At the r²SCAN+rVV10 level, PtFr₂S₂ (Immm) shows a mean electron mass of 1.20 m_e.

According to r²SCAN+U, NaMnCO₇P (P2₁) has a mean electron mass of 2.50 m_e.

According to r²SCAN+rVV10, C₁₂H₂₀CoN₆O₈S₂ (C2/m) has a mean electron mass of 4.80 m_e.

At the r²SCAN level, NbAlCaO₅ (C2/c) shows a mean electron mass of 1.40 m_e.

According to r²SCAN+U, YCrB₂O₆ (R3̄) has a mean electron mass of 2.00 m_e.

According to r²SCAN+rVV10, Ca₂SrI₆ (C2/m) has a mean electron mass of 0.65 m_e.

At the r²SCAN level, Bi2Ti2O7 (C2/m) shows a mean electron mass of 1.20 m_e.

At the r²SCAN level, Cs₃SiF₇ (P4/mbm) shows a mean electron mass of 0.46 m_e.